BEEF-vdW on rev-vdW-DF2 geometries run on bare β-Ga2O3(010), ordered monolayer of the phosphonic acid C12H27O3P (R-PO(OH)2 → RPO3H* + H*, R = dodecyl, H* on a surface anion), 4.37 molecules per nm², 3 per cell (remark: not checked against measurements; the uncoated surface has a lower, rebuilt form; protons moved, so the layer isn't quite the equation's product) finished: reaction energy per molecule relative to the uncoated surface and gas-phase molecules (negative = favorable) = -3.42 eV
r2SCAN+rVV10 on rev-vdW-DF2 geometries run on bare wurtzite ZnO(10-10), ordered monolayer of the phosphonic acid C12H11O3P (R-PO(OH)2 → RPO3H* + H*, R = biphenyl-4-yl, H* on a surface anion), 2.39 molecules per nm², 2 per cell (remark: not checked against measurements; protons moved, so the layer isn't quite the equation's product) finished: reaction energy per molecule relative to the uncoated surface and gas-phase molecules (negative = favorable) = -4.09 eV